At the r2SCAN+rVV10 level, Sn₂GeS₄ in P2₁/c, no. 14 shows a shear elastic modulus of 13.2 GPa, a tensile modulus of 32.8 GPa, a Poisson coefficient of 0.25, a mass density of 4.17 g cm⁻³, a bulk modulus (K) of 21.3 GPa and an elastic anisotropy index Aᵁ of 0.29.